First-principles data

am-SiO2 with a surface OH concentration of 4.1 per nm², C atom (in C7H11NZr; bonded to 3 H and N; one of 2 alike) of the adsorbed product of the step O-H* + O-Zr(C5H5)(NMe2)2* → (O)2Zr(C5H5)(NMe2)* + HNMe2 (earlier: ZrCp(NMe2)3 binds at O-H and loses NMe2 as HNMe2), θ = 0.69 nm⁻² / HSE06 ΔSCF on r2SCAN+rVV10 geometries (remark: not checked against measurements; one small patch, and a learned potential made the glass; the surface is metastable, as it has a lower form; the product may have lower forms) / core-level C 1s binding-energy shift (relative to C bonded to 3 H and N in gaseous ZrCp(NMe2)3): 0.52 eV
hydroxylated (-111) surface of monoclinic HfO2 with 2.3 terminal and 2.3 bridging OH groups per nm², C atom (bonded to 3 H and C; one of 6 alike) of intact adsorbed 2,2,6,6-tetramethyl-3,5-heptanedione (enol), θ = 0.57 nm⁻² / HSE06 ΔSCF on r2SCAN+rVV10 geometries (remark: not checked against measurements; at best metastable, as a reacted form is lower) / core-level C 1s binding-energy shift (relative to C bonded to 3 H and C in gaseous Hthd, a mean over 6 such atoms): -0.24 eV
bare α-Al2O3(0001), C atom (bonded to 3 H and N; one of 4 alike) of intact adsorbed Zr(NEtMe)4, coverage 0.73 per nm² / HSE06 ΔSCF on r2SCAN+rVV10 geometries (remark: not checked against measurements) / core-level C 1s binding-energy shift (relative to C bonded to 3 H and N in gaseous Zr(NEtMe)4, a mean over 4 such atoms): -0.28 eV